Calculated properties

Task: estimate the MS-B86bl result for U2KS6 in Immm, #71 (remark: doubtful: it includes the strain energy of another functional's geometry).
Answer: formation energy -1.0 eV per atom

Task: estimate the DFT-LDA result for Zn3Sn3Se4Te2 in P3m1, #156.
Answer: formation energy -0.2 eV per atom

Task: estimate the hybrid DFT (HSE06) result for Pd5Os4 in I4/mmm, #139.
Answer: formation energy 0.2 eV per atom

Task: estimate the DFT (r2SCAN) result for IrZnF6 in P-31c, #163.
Answer: formation energy -2.0 eV per atom